Calculated properties

formula & symmetry & functional & mean Se-site bond distance (CN = 5) [angstrom] \\
\hline
monoclinic NaRbBi2Se4 & C2, #5 & r2SCAN & 3.106 \\